First-principles data

Task: estimate the PBEsol, for one domain at 0 K result for CoMgNaH$_{6}$ in F$\bar{4}$3m, cubic.
Answer: unsigned longitudinal piezoelectric modulus d in the c direction 0.0 pC/N

Task: estimate the r²SCAN result for Hg$_{3}$AuCaCs in P6/mmm, hexagonal.
Answer: mean atomic volume 31.5 Å3/atom

Q: What does r2SCAN, averaged at 300 K give for half-Heusler YAuSn in F-43m?
A: The avg. m$_{h}$* is 0.35 m₀.

Task: estimate the HSE06+D3 result for HgICl in I$\bar{4}$m2, tetragonal.
Answer: formation energy per atom -0.54 eV per atom

Q: What does r²SCAN give for InBrF$_{2}$ in C2/m, monoclinic?
A: The high-frequency dielectric constant ε$_{∞}$ is 2.77.

Task: estimate the r²SCAN result for rubidium beryllium fluoroborate in R$\bar{3}$c, rhombohedral.
Answer: magnetic moment 0.00 Bohr magnetons per atom

Q: What does LDA give for MoSi2-type Al$_{2}$Fe?
A: The attenuation length at a wavelength of 30.4 nm from time-dependent DFT is 56.4 nm, the attenuation length at a wavelength of 58.4 nm from time-dependent DFT is 31.0 nm, the TD-DFT reflectivity R at λ = 30.4 nm is 0.29 % and the TD-DFT reflectivity R at λ = 58.4 nm is 9.2 %.

Q: What does r2SCAN+rVV10 give for Cs2PdS2 in Immm?
A: The calculated smallest direct band-gap energy E$_{g}$,dir is 1.69 eV.